Computed values

crystal & system & method & remark & result \\
\hline
the gas-phase ion-pair formation e⁻ + TaMeCl2 → TaMeCl⁺ + Cl⁻ + e⁻ & - & ωB97M-V//ωB97X-D3(BJ) & not checked against measurements; a ground state's spin is unsure & thermochemical threshold energy at 0 K 8.54 eV \\
amorphous SiO2 with a surface OH density of 4.1 nm⁻² & surface O atom (bonded to Si, and to Si of the adsorbate; 0.5 Å below the adsorbate-free surface's top heavy atom) beside the adsorbed product of the step O-H* + SiH3(NSi2H6) → O-SiH2(NSi2H6)* + H2, coverage 0.69 per nm² & r2SCAN+rVV10 & one small patch, and a learned potential made the glass; the surface is metastable, as it has a lower form; the product may have lower forms & bond length O-Si 1.61 Å; bond length O-Si (to the adsorbate) 1.64 Å \\
phosphosilicate glass with one P to eight Si (modelled as Si32P4O74) & reaction Si-O + HCl → Si-Cl + H-O of one molecule with one Si-O bond, at one 1.63 Å bond picked as typical, with the attacked Si bonded to 4 O, and the leaving O to 2 Si at an angle of 156° to the bond & r2SCAN+rVV10 & this method missed its lab check on reaction energies; the glass is a bond-switching model & free energy of reaction (each gas at 1 bar, 25 °C) 1.19 eV; free energy of reaction (each gas at 1 bar, 400 °C) 1.77 eV; free energy of reaction (each gas at 1 bar, 900 °C) 2.50 eV \\
Ga3≡N• dangling bond near the SiO2/polar GaN interfaces & 1.0 Å into the GaN from interface 2, the N face, (000-1), of GaN against SiO2, total charge 0, reaction: N• + H2 → N-H + H & r2SCAN+rVV10 & one path at one site in one model; the products have a lower arrangement; not checked against measurements & reverse barrier 0.92 eV \\
the second transition state in the aqueous cleavage of the Ge-F bond of [GeF5-F]²⁻ by water & 3 further explicit waters, in pure water, dissociative path; at this point: Ge-O forms & B3LYP-D4/C-PCM & continuum solvation is poor at so high a charge & Ge-F distance (bond to the leaving group) 4.673 Å; magnitude of the imaginary frequency 86 cm-1; Ge-O distance (forming bond) 3.297 Å; angle between the forming bond and the bond to the leaving group 33 degrees \\
the reaction Ru(Me-amd)2(CO)2* → Ru(CH3NC(CH3)NCH2)(Me-amd)(CO)2* + H* on Ru(0001) precovered with 5.0 O per nm² & 1.59 nm² cell, Me-amd: N,N'-dimethylacetamidinate & harmonic transition-state theory on r2SCAN+rVV10//rev-vdW-DF2 & the same calculation in rev-vdW-DF2 missed its lab check on clean surfaces' barriers; may be too fast, as any rise to the separated fragments isn't counted & log10 of the forward rate constant in s⁻¹ (200 °C) 6.6; log10 of the forward rate constant in s⁻¹ (300 °C) 7.8; log10 of the forward rate constant in s⁻¹ (400 °C) 8.6; log10 of the reaction probability per collision from the gas (300 °C, if the layer doesn't block it) 0.0 \\
Σ7 (21-30)[0001] symmetric tilt grain boundary in hcp Hf & - & PBEsol & not checked against measurements; the work of separation may be too high; may not be converged; may depend on the cell's size & work of separation 3.57 J/m² \\
gas-phase reaction Ni(dmap)2 → Ni(dmap) + dmap & dmap: 1-dimethylamino-2-propoxo & a collision-limit estimate on ωB97M(2)//PBE0-D3(BJ) & not checked against measurements; a ground state's spin is unsure & log10 of an upper bound on the high-pressure rate constant in s⁻¹ (200 °C) -29.5; log10 of an upper bound on the high-pressure rate constant in s⁻¹ (300 °C) -20.4; log10 of an upper bound on the high-pressure rate constant in s⁻¹ (400 °C) -14.1 \\